Calculated properties

With DFT (r2SCAN), we obtain for the (101) face of ordered CoIn<sub>0.2</sub>Al<sub>0.8</sub> (space group No. 123) (8.4 Å film) a density of states within about 0.2 eV of the Fermi energy of 0.366 states/eV per atom, a degree of spin polarisation around E<sub>F</sub> of -0.95 % and a largest local magnetic moment (spin contribution) of 1.929 μB.

With DFT (PBEsol), we obtain for the (110) face of Hf<sub>3</sub>RuPd<sub>2</sub> (space group No. 123) (9.0 Å film) a density of states within about 0.2 eV of the Fermi energy of 0.726 states/eV per atom.